{"formula": "GaAl₆As₇", "sg": "No. 160", "case": "applied [0001]–[1-100] shear of +3.38%", "xc": "PBE", "mh* (harmonic average over directions) [m_e]": 0.204, "elastic strain energy [meV per atom]": 3.036, "shear stress τ [GPa]": 1.233}
{"formula": "VCrH", "sg": "No. 8", "xc": "WC", "electronic density of states near the Fermi level (within about 0.2 eV) [states/eV per atom]": 0.602, "mean Fermi velocity ⟨vF⟩ [10⁵ m/s]": 2.816}
{"formula": "GaAl2BP4", "sg": "Pmm2", "xc": "PBEsol", "formation energy [eV per atom]": -0.32}
{"formula": "SnSi₂CGe₂", "sg": "No. 156", "case": "external pressure of 15 GPa", "xc": "WC+SOC", "electronic density of states near the Fermi level (within about 0.4 eV) [states/eV per atom]": 0.165}
{"formula": "hexagonal diamond Si", "sg": "P63/mmc", "xc": "r2SCAN", "frequency of the lowest Γ-point optical mode (negative values denote imaginary frequencies) [1/cm]": 111.0}
{"formula": "ZrTiS₄", "sg": "No. 115", "xc": "GFN1-xTB (tight binding)", "volume [Å³ per atom]": 18.6}
{"formula": "Hg₂ZnSTe₂", "sg": "No. 156", "case": "same cell size and shape as Cd₂ZnSTe₂", "xc": "MACE-MPA-0+D3(BJ) (machine-learned potential)", "modulus of rigidity (Hill average) [GPa]": 7.93, "polycrystalline Young's modulus (Hill) [GPa]": 22.38, "elastic stiffness constant C11 [GPa]": 52.61, "elastic stiffness constant C12 [GPa]": 40.26, "elastic stiffness constant C13 [GPa]": 29.44, "elastic stiffness constant C33 [GPa]": 79.09}
{"formula": "Cs₂Te₃", "sg": "No. 36", "xc": "HSE06@PBE", "calculated band gap Eg [eV]": 0.96}